{"formula": "Ni(iPr-dad) adsorbed on Ni/Si-terminated NiSi(010) (axes b < a < c)", "case": "iPr-dad: 1,4-diisopropyl-1,4-diazabutadiene", "xc": "rev-vdW-DF2", "remark": "the surface itself rearranges", "shortest bond from adsorbate Ni to surface Si [Å]": 2.25, "shortest bond from adsorbate Ni to surface Ni [Å]": 2.45, "shortest bond from adsorbate N to surface Si [Å]": 1.76, "longest C-C bond length within the adsorbate [Å]": 1.53, "Ni-N bond length within the adsorbate [Å]": 2.09, "longest C-N bond length within the adsorbate [Å]": 1.52}